Computed values

* Si (Fd-3m), ordered alloy with B on 1 of 8 Si sites, neutral Si7B cell of symmetry P-43m, in tension along [111], other stresses relaxed: r2SCAN meta-GGA transverse strain (along [1-10], at 1% tensile strain) -0.3 %, transverse strain (along [1-10], at 2.5% tensile strain) -0.6 %, transverse strain (along [1-10], at 5% tensile strain) -1.3 %, transverse strain (along [1-10], at 7.5% tensile strain) -1.8 %, transverse strain (along [1-10], at 10% tensile strain) -2.1 %, transverse strain (along [1-10], at 12.5% tensile strain) -2.4 %
* NiAl (Pm-3m), relaxed [100] tensile loading at a fixed hydrostatic pressure of 8 GPa, with the pressurized crystal as the stress and strain reference: r2SCAN meta-GGA transverse strain (perpendicular to the load and to [010], at 30% tensile strain) -9.8 %, transverse strain (perpendicular to the load and to [010], at 32.5% tensile strain) -10.2 %, transverse strain (perpendicular to the load and to [010], at 35% tensile strain) -10.5 %, transverse strain (perpendicular to the load and to [010], at 37.5% tensile strain) -10.7 %
* C (Fd-3m), under a constant hydrostatic tension of 2 GPa, in tension along [100], other stresses relaxed, stress and strain counted from the hydrostatic state: r2SCAN meta-GGA transverse strain (perpendicular to the load and to [010], at 15% tensile strain) -0.3 %, transverse strain (perpendicular to the load and to [010], at 17.5% tensile strain) 0.0 %, transverse strain (perpendicular to the load and to [010], at 20% tensile strain) 0.2 %, transverse strain (perpendicular to the load and to [010], at 22.5% tensile strain) 0.5 %, transverse strain (perpendicular to the load and to [010], at 25% tensile strain) 0.8 %, transverse strain (perpendicular to the load and to [010], at 27.5% tensile strain) 1.2 %
* MoSi2 (I4/mmm), C11b structure, in tension along [111], other stresses relaxed: r2SCAN meta-GGA transverse strain (perpendicular to the load and to [1-10], at 1% tensile strain) -0.1 %, transverse strain (perpendicular to the load and to [1-10], at 2.5% tensile strain) -0.3 %, transverse strain (perpendicular to the load and to [1-10], at 5% tensile strain) -0.5 %, transverse strain (perpendicular to the load and to [1-10], at 7.5% tensile strain) -0.8 %, transverse strain (perpendicular to the load and to [1-10], at 10% tensile strain) -1.0 %
* AlN (P63mc), wurtzite-type, uniaxial tension along [2-1-10] superimposed on a constant 8 GPa hydrostatic pressure, other stresses relaxed, stress and strain excluding the hydrostatic preload: r2SCAN meta-GGA transverse strain (perpendicular to the load and to [0001], at 13.8% tensile strain) -5.2 %, transverse strain (perpendicular to the load and to [0001], at 14.4% tensile strain) -5.4 %, transverse strain (perpendicular to the load and to [0001], at 14.7% tensile strain) -5.4 %
* Al2O3 (R-3c), corundum structure, uniaxial tension along [2-1-10], all other stress components relaxed: r2SCAN meta-GGA transverse strain (perpendicular to the load and to [01-10], at 1% tensile strain) -0.2 %, transverse strain (perpendicular to the load and to [01-10], at 2.5% tensile strain) -0.4 %, transverse strain (perpendicular to the load and to [01-10], at 5% tensile strain) -0.7 %, transverse strain (perpendicular to the load and to [01-10], at 7.5% tensile strain) -1.1 %, transverse strain (perpendicular to the load and to [01-10], at 10% tensile strain) -1.3 %, transverse strain (perpendicular to the load and to [01-10], at 12.5% tensile strain) -1.5 %
* Cu (Fm-3m), [110] tensile deformation with full transverse and shear relaxation: r2SCAN meta-GGA transverse strain (perpendicular to the load and to [001], at 1% tensile strain) 0.1 %, transverse strain (perpendicular to the load and to [001], at 2.5% tensile strain) 0.4 %, transverse strain (perpendicular to the load and to [001], at 5% tensile strain) 0.9 %, transverse strain (perpendicular to the load and to [001], at 6.2% tensile strain) 1.2 %, transverse strain (perpendicular to the load and to [001], at 7.5% tensile strain) 1.6 %, transverse strain (perpendicular to the load and to [001], at 8.8% tensile strain) 2.0 %
* MgO (Fm-3m), [111] tensile deformation with full transverse and shear relaxation: r2SCAN meta-GGA (remark: past the first instability in r2SCAN) transverse strain (perpendicular to the load and to [1-10], at 47.5% tensile strain) 3.8 %, transverse strain (perpendicular to the load and to [1-10], at 50% tensile strain) 4.2 %
* CoSi2 (Fm-3m), fluorite phase, constant 2 GPa hydrostatic tensile prestress, uniaxial tension along [111] with all other stresses relaxed, stress and strain measured from the prestressed state: r2SCAN meta-GGA transverse strain (along [1-10], at 1% tensile strain) -0.3 %, transverse strain (along [1-10], at 2.5% tensile strain) -0.7 %, transverse strain (along [1-10], at 5% tensile strain) -1.4 %, transverse strain (along [1-10], at 7.5% tensile strain) -2.2 %, transverse strain (along [1-10], at 8.8% tensile strain) -2.6 %
* InAs (F-43m), [111] tensile deformation with full transverse and shear relaxation: r2SCAN meta-GGA transverse strain (perpendicular to the load and to [1-10], at 15% tensile strain) -2.0 %, transverse strain (perpendicular to the load and to [1-10], at 16.4% tensile strain) -2.0 %, transverse strain (perpendicular to the load and to [1-10], at 17.5% tensile strain) -2.0 %, transverse strain (perpendicular to the load and to [1-10], at 18.8% tensile strain) -1.9 %, transverse strain (perpendicular to the load and to [1-10], at 20% tensile strain) -1.8 %
* Al (Fm-3m), in compression along [110], other stresses relaxed: r2SCAN meta-GGA (remark: past the first instability in r2SCAN) transverse strain (perpendicular to the load and to [001], at 14% compressive strain) 3.8 %, transverse strain (perpendicular to the load and to [001], at 16% compressive strain) 4.4 %, transverse strain (perpendicular to the load and to [001], at 18% compressive strain) 4.8 %, transverse strain (perpendicular to the load and to [001], at 20% compressive strain) 5.5 %, transverse strain (perpendicular to the load and to [001], at 22% compressive strain) 6.7 %, transverse strain (perpendicular to the load and to [001], at 24% compressive strain) 8.7 %
* Ta (Im-3m), relaxed [111] tensile loading at a fixed hydrostatic pressure of 4 GPa, with the pressurized crystal as the stress and strain reference: r2SCAN meta-GGA (remark: the structure may change to another form before the highest stress; past the first instability in r2SCAN) transverse strain (along [1-10], at 22.5% tensile strain) -6.2 %, transverse strain (along [1-10], at 25% tensile strain) -6.7 %, transverse strain (along [1-10], at 27.5% tensile strain) -7.1 %, transverse strain (along [1-10], at 30% tensile strain) -7.5 %, transverse strain (along [1-10], at 32.5% tensile strain) -8.0 %, transverse strain (along [1-10], at 35% tensile strain) -8.4 %